Computed values

beta-silicon nitride, P63 before optimization | DFT (LDA) | energy relative to the I-43d structure: -77.42 meV/atom
gamma-Ge3N4 (space group Fd-3m) | PET-OMAD-S (machine-learned potential) | energy relative to the I-43d structure: 1.36 meV/atom
Si3P4 (space group P63/m) | PET-OMat-S (machine-learned potential) | energy relative to the I-43d structure: 55.47 meV/atom